Calculated properties

1. TiMo3Te8 (No. 8), Mo_{Te} (q = 0) (site 1 of 4), 24-atom cell, from the pure elements: r²SCAN+rVV10 defect formation energy 3.73 eV
2. Cd5ZnSe6 (No. 156), Se_{i} (q = 0), 36-atom cell, from the pure elements: HSE06 (remark: doubtful: it includes the strain energy of another functional's geometry) defect formation energy 1.09 eV
3. TaMo3CN3 (No. 156), C_{N} (q = 0) (site 2 of 3), 32-atom cell, from the pure elements: PBEsol defect formation energy 0.92 eV
4. RbBe4As3 (No. 123), V_{As} (q = 0) (4-fold site), 32-atom cell, from the pure elements: HSE06 (remark: doubtful: it includes the strain energy of another functional's geometry) defect formation energy 4.03 eV
5. Ba2Al4Si3Ge (No. 115), V_{Si} (q = 0) (5-fold site), 30-atom cell, from the pure elements: HSE06 (remark: doubtful: it includes the strain energy of another functional's geometry) defect formation energy 2.06 eV
6. Pt2Ni3Al5 (No. 123), V_{Ni} (q = 0) (8-fold site), 40-atom cell, from the pure elements: PBEsol defect formation energy 1.09 eV
7. InSbGeTe4 (R3m), neutral Sb vacancy, 28-atom cell, from the pure elements: PET-OMat-S (machine-learned potential) (remark: doubtful: it includes the strain energy of another functional's geometry) defect formation energy 1.31 eV
8. ZrPd2Sb (No. 194), V_{Pd} (q = 0), 32-atom cell, from the pure elements: PET-OMat-S (machine-learned potential) defect formation energy 1.17 eV
9. Ti2CrCN2 (No. 107), V_{N} (q = 0) (next to 1 Cr and 5 Ti), 30-atom cell, from the pure elements: PBEsol (remark: not the ground state) defect formation energy 2.43 eV
10. In2Al2N3P (Pm), neutral Al vacancy (next to 3 N and 1 P), 32-atom cell, from the pure elements: HSE06 (remark: doubtful: it includes the strain energy of another functional's geometry) defect formation energy 4.02 eV
11. La4SnSb2 (I-42d), neutral Sn-on-Sb antisite, 28-atom cell, from the pure elements: PBEsol defect formation energy 0.84 eV
12. Ba3Ca (No. 123), Ba_{Ca} (q = 0), 32-atom cell, Ca-rich: SG4 (remark: doubtful: it includes the strain energy of another functional's geometry) defect formation energy -0.17 eV